Q: What does ωB97M-V/SMD//B3LYP-D4 give for Si–C bond cleavage in the SiC or SiCO cluster model Si(OH)₃-CH₂SiH₃ by HF in aqueous solution (no further explicit waters, etchant at 1 mol/L, associative path) (remark: this method missed its lab check)?
A: The largest free energy barrier at 25 °C measured from the reactants or any preceding minimum is 156.1 kJ/mol, the decadic logarithm of the Eyring–Polanyi rate per bond in s⁻¹ at 25 °C with etchant at 1 mol dm⁻³ is -14.5 and the log_10 of the per-bond second-order Eyring rate constant (M⁻¹ s⁻¹) at 25 °C in the dilute limit is -14.5.

Q: What does ωB97M-V/C-PCM//B3LYP-D4 give for the aqueous cleavage of the Si-O bond of SiH2(SiH3)-OH (a cluster model of silicon) by HF with H3O⁺ (3 further explicit waters, etchant at 1 mol/L, its parts already together, associative path) (remark: this method missed its lab check)?
A: The largest free energy barrier at 25 °C measured from the reactants or any preceding minimum is 51.1 kJ/mol and the log₁₀(k_TST/s⁻¹) per bond (25 °C, [preassociated etchant] = 1 M) is 3.8.

Task: estimate the LC-ωPBE-D3(BJ)/SMD//B3LYP-D4 result for Si–N bond cleavage in the silicon nitride cluster model Si(NHSiH₃)₂F-NHSiH₃ by HF with acetic acid in aqueous solution (3 further explicit waters, etchant at 1 mol/L, its parts already together, an alternative to the lowest path found, associative path) (remark: this method missed its lab check; ωB97M-V's Si-N barriers are far below those from measured etch rates).
Answer: largest free energy barrier at 25 °C measured from the reactants or any preceding minimum 49.2 kJ/mol

Task: estimate the ωB97M-V/C-PCM//B3LYP-D4 result for the reaction Si(GeH₃)₂F-H + F⁻ (Si-H cleavage, aqueous, SiGe cluster model) (3 further explicit waters, etchant at 1 mol/L, associative path) (remark: this method missed its lab check).
Answer: largest free energy barrier at 25 °C measured from the reactants or any preceding minimum 98.3 kJ/mol and decadic logarithm of the Eyring–Polanyi rate per bond in s⁻¹ at 25 °C with etchant at 1 mol dm⁻³ -4.4

Q: What does ωB97M-V/C-PCM//B3LYP-D4 give for the aqueous cleavage of the Si-H bond of Si(OH)-H on an edge of a ten-atom cage cut from silicon and capped with H, as on a (100) face (a cluster model of silicon) by HF (3 further explicit waters, etchant at 1 mol/L, an alternative to the lowest path found, associative path) (remark: this method missed its lab check)?
A: The largest free energy barrier at 25 °C measured from the reactants or any preceding minimum is 85.4 kJ/mol.

Q: What does PBE0-D3(BJ)/SMD//B3LYP-D4 give for HF₂⁻-mediated Ge–Ge scission of Ge(GeH₃)(SiH₃)(OH)-GeH₃ (a cluster representing SiGe) in aqueous medium (3 further explicit waters, etchant at 1 mol/L, an alternative to the lowest path found, direct path with no adduct) (remark: this method missed its lab check; rough, as a constrained structure stands in for a saddle; ωB97M-V's barriers for Ge and SiGe are far above those from measured etch rates)?
A: The largest free energy barrier at 25 °C measured from the reactants or any preceding minimum is 141.2 kJ/mol.

Task: estimate the ωB97M-V/C-PCM//B3LYP-D4 result for the aqueous cleavage of the Si-N bond of Si(NHSiH3)3-NH2 (a cluster model of silicon nitride) by water (helped by acetic acid) (3 further explicit waters, etchant at 1 mol/L, associative path) (remark: this method missed its lab check; ωB97M-V's Si-N barriers are far below those from measured etch rates).
Answer: largest free energy barrier at 25 °C measured from the reactants or any preceding minimum 49.7 kJ/mol and decadic logarithm of the Eyring–Polanyi rate per bond in s⁻¹ at 25 °C with etchant at 1 mol dm⁻³ 4.1

Q: What does ωB97M-V/C-PCM//B3LYP-D4 give for the aqueous cleavage of the Si-O bond of Si(OPO(OH)2)(OSiH3)2-OSiH3 (a cluster model of SiO2) by water (3 further explicit waters, in pure water, associative path) (remark: this method missed its lab check)?
A: The largest free energy barrier at 25 °C measured from the reactants or any preceding minimum is 64.5 kJ/mol and the log₁₀(k_TST/s⁻¹) per bond (pure H₂O, 25 °C) is 1.5.

Q: What does ωB97M-V/SMD//B3LYP-D4 give for the aqueous cleavage of the Si-O bond of Si(OPO(OH)2)(OSiH3)2-OSiH3 (a cluster model of SiO2) by OH⁻ (3 further explicit waters, etchant at 1 mol/L, associative path) (remark: this method missed its lab check)?
A: The largest free energy barrier at 25 °C measured from the reactants or any preceding minimum is 44.3 kJ/mol and the decadic logarithm of the Eyring–Polanyi rate per bond in s⁻¹ at 25 °C with etchant at 1 mol dm⁻³ is 5.0.

Task: estimate the r2SCAN-D4/SMD//B3LYP-D4 result for H₂SO₄-mediated Si–O bond scission in the SiO₂ model cluster Si(OH)₃-OSi(OH)₃ in water (3 further explicit waters, etchant at 1 mol/L, its parts already together, an alternative to the lowest path found, associative path) (remark: this method missed its lab check).
Answer: largest free energy barrier at 25 °C measured from the reactants or any preceding minimum 70.1 kJ/mol

Task: estimate the LC-ωPBE-D3(BJ)/SMD//B3LYP-D4 result for the aqueous cleavage of the Si-N bond of Si(NHSiH3)2(OH)-NHSiH3 (a cluster model of silicon nitride) by H2SO4 (3 further explicit waters, etchant at 1 mol/L, its parts already together, an alternative to the lowest path found, associative path) (remark: this method missed its lab check; ωB97M-V's Si-N barriers are far below those from measured etch rates).
Answer: largest free energy barrier at 25 °C measured from the reactants or any preceding minimum 24.5 kJ/mol

Task: estimate the PBE0-D3(BJ)/SMD//B3LYP-D4 result for the aqueous cleavage of the Ga-N bond of Ga(OH)2(H2O)-NHGa(OH)2(H2O) (a cluster model of GaN) by H2O2 (keeping its O-O bond) (3 further explicit waters, etchant at 1 mol/L, a path on which the metal first binds the new group) (remark: this method missed its lab check; the metal has fewer neighbors than in many solids, so may react far more easily than its film; the metal may hold too few waters; ωB97M-V's barriers on metals are below measured ones; forms with a further bridge, which can be much lower, were left out).
Answer: largest free energy barrier at 25 °C measured from the reactants or any preceding minimum 77.5 kJ/mol and decadic logarithm of the Eyring–Polanyi rate per bond in s⁻¹ at 25 °C with etchant at 1 mol dm⁻³ -0.8

Task: estimate the ωB97M-V/SMD//B3LYP-D4 result for the aqueous cleavage of the Ge-S bond of Ge(OH)3-SGeH3 (a cluster model of sulfur-passivated germanium) by HCl (3 further explicit waters, etchant at 1 mol/L, its parts already together, associative path) (remark: this method missed its lab check).
Answer: largest free energy barrier at 25 °C measured from the reactants or any preceding minimum 74.5 kJ/mol and log₁₀(k_TST/s⁻¹) per bond (25 °C, [preassociated etchant] = 1 M) -0.3

Q: What does r2SCAN-D4/SMD//B3LYP-D4 give for the aqueous cleavage of the Ge-Si bond of GeH2(SiH3)-SiH3 (a cluster model of SiGe) by OH⁻ (3 further explicit waters, etchant at 1 mol/L, direct path with no adduct) (remark: this method missed its lab check; ωB97M-V's barriers for Ge and SiGe are far above those from measured etch rates)?
A: The largest free energy barrier at 25 °C measured from the reactants or any preceding minimum is 127.5 kJ/mol and the decadic logarithm of the Eyring–Polanyi rate per bond in s⁻¹ at 25 °C with etchant at 1 mol dm⁻³ is -9.5.

Q: What does LC-ωPBE-D3(BJ)/SMD//B3LYP-D4 give for the aqueous cleavage of the Si-O bond of SiH2(OSiH3)-OSiH3 (a cluster model of hydrogen silsesquioxane) by H3PO4 (3 further explicit waters, etchant at 1 mol/L, an alternative to the lowest path found, associative path) (remark: this method missed its lab check)?
A: The largest free energy barrier at 25 °C measured from the reactants or any preceding minimum is 70.9 kJ/mol.

Task: estimate the ωB97M-V/SMD//B3LYP-D4 result for the Ga-O bond-breaking step in the aqueous HF etching of In, Ga, Zn or Sn oxide (e.g. IGZO or ITO, modeled by the Ga(OH)₂(H₂O)-OZn(OH)(H₂O)₂ cluster) (3 further explicit waters, etchant at 1 mol/L, a path on which the metal first binds the new group) (remark: this method missed its lab check; the metal has fewer neighbors than in many solids, so may react far more easily than its film; the metal may hold too few waters; ωB97M-V's barriers on metals are below measured ones; forms with a further bridge, which can be much lower, were left out).
Answer: largest free energy barrier at 25 °C measured from the reactants or any preceding minimum 25.0 kJ/mol and decadic logarithm of the Eyring–Polanyi rate per bond in s⁻¹ at 25 °C with etchant at 1 mol dm⁻³ 8.4